In2GaAl3N6 (Cm, monoclinic), +1.5% shear strain between [100] and [010] by PBE+D3 => calculated E_gap 1.67 eV
HfZrSi2O8 (I-4m2, tetragonal), +2.25% shear strain between [110] and [001] by DFT-PBE (remark: doubtful: the result may have an error that comes from the set-up or the analysis) => conduction-band effective mass 2.10 m_0
GaGe2SbS5 (P3m1) by DFT (LDA) => calculated lowest direct bandgap 0.486 eV
Ta2W2Ge3Si5 (Pm, monoclinic) by DFT-PBEsol => V/N 14.5 Å³/atom
TaVSi4 (P2, monoclinic), +2% biaxial strain in the (100) plane, other dimensions held by DFT-r2SCAN => calculated E_gap 0.00 eV
WMoO6 (P4cc), +1% biaxial strain in the (110) plane by DFT-PBEsol => ε_zz (z normal to the (110) plane) 0.516 %
ScInAl2O6 (R3) by DFT-PBEsol => unit cell dimension a 5.102 Å, lattice parameter c 13.23 Å, crystal density 5.173 g/cm³, mean nearest-neighbour (NN) spacing 1.923 Å
YSc2GaN4 (I4/mmm, tetragonal) by DFT-PBEsol => V/N 11.7 Å³/atom
AlTaO4 (Pbcn), +0.8% biaxial strain in the (010) plane by DFT-HSE06 => calculated E_gap 4.95 eV
RuIr2NbO8 (Cmm2, orthorhombic) by optB88-vdW (remark: doubtful: it includes the strain energy of another functional's geometry) => E_form -1.63 eV per atom
WReS4, sheet, -2% uniaxial strain in its plane, at right angles to a shortest lattice vector by DFT-r2SCAN => calculated E_gap 0.00 eV
Sr2ZrTiO6 (P4/mmm, tetragonal) by DFT-PBEsol => V/N 13.0 Å³/atom
AgAuClI (Pmm2) by DFT-PBE => calculated E_gap 0.17 eV
In2GaSe2S, freestanding sheet, +1.5% uniaxial strain along a shortest lattice vector by PW91 => ionization potential 6.05 eV
SiGe3 (P3m1, trigonal), -1.5% biaxial strain in the (0001) plane by Tersoff (force field) => V/N 21.4 Å³/atom
Cd5SSe2Te2 (Imm2, orthorhombic) by revPBE => V/N 25.4 Å³/atom